DFT-PBEsol run on hafnium germanate (C2/m, #12) finished: VRH shear modulus G = 33.30 GPa, E_VRH = 93.02 GPa, VRH Poisson's ratio = 0.397, speed of sound (longitudinal, polycrystalline) = 5.336 km/s, speed of sound (shear waves, polycrystal) = 2.210 km/s
DFT-PBE run on V2O3 (Pnma) finished: magnetic moment = 0.64 μB per atom
DFT-PBE run on TiTa3NbC5 (titanium tantalum niobium carbide) (Imm2, #44) finished: calculated bandgap energy = 0.00 eV
PET-OMat-S (machine-learned potential) run on CdCo4O5 (cadmium cobalt oxide) (I-4m2, #119) finished: bulk modulus B0 = 117 GPa
DFT-PBE run on Na2In2O3Se (Imm2) finished: mass density = 4.884 g/cc, nearest-neighbor distance averaged over all atoms = 2.261 Å, cell length a = 4.430 Å, length of lattice vector b = 4.508 Å, unit-cell parameter c = 13.71 Å, mean distance between the In site and its first-shell neighbors = 2.234 Å
DFT-PBE run on Mg2AlNbS6 (R3) finished: mass density = 2.937 g/cc, nearest-neighbor distance averaged over all atoms = 2.387 Å, cell length a = 6.227 Å, unit-cell parameter c = 18.23 Å, mean distance between the Mg site and its first-shell neighbors = 2.569 Å
DFT-PBE run on IrAl3 intermetallic (Pm-3m, #221) finished: density of states within about 0.2 eV of the Fermi energy = 0.268 states/eV per atom
SevenNet-l3i5 (machine-learned potential) run on MgCdSn2O6 (magnesium cadmium tin oxide) (R3, #146) finished: C44 = 42.87 GPa, VRH Poisson's ratio = 0.317, speed of sound (longitudinal, polycrystalline) = 5.752 km/s, speed of sound (shear waves, polycrystal) = 2.975 km/s, ΘD (elastic) = 426.2 K
DFT-PBEsol run on Co2NiCu intermetallic (Pmm2, #25), -2.4% isotropic strain within the (001) plane finished: cell length a = 2.402 Å, length of lattice vector b = 3.962 Å, unit-cell parameter c = 4.350 Å, mass density = 9.631 g/cc, nearest-neighbor distance averaged over all atoms = 2.402 Å, shortest Ni–X distance (X in the first shell) = 2.402 Å
DFT-PBE run on NbMo2 intermetallic (Fmmm, #69) finished: bulk modulus B0 = 231 GPa
DFT-PBE run on Ga3AlP3As (Cm, #8) finished: cell volume per atom = 21.5 A^3/atom
DFT (r2SCAN) run on WSiC2 (Pmn21, #31), +2.25% isotropic strain within the (010) plane finished: density of states within about 0.2 eV of the Fermi energy = 0.429 states/eV per atom
DFT (r2SCAN) run on Mg5S2Se3 (I-4m2, #119) (remark: doubtful) finished: hole conductivity effective mass (directional harmonic mean) = 0.669 m₀
DFT-PBEsol run on InGaN2 (indium gallium nitride) (P3m1, #156) finished: average electron effective mass = 0.05 m₀
PW91 run on Co2GeSi (Pmn21, #31) finished: density of states within about 0.2 eV of the Fermi energy = 0.489 states/eV per atom, DOS spin polarization near EF = -29.24 %, largest single-site spin moment (m_max) = 0.421 μ_B
DFT (r2SCAN) run on germanium (Cmcm, #63) finished: calculated bandgap energy = 0.45 eV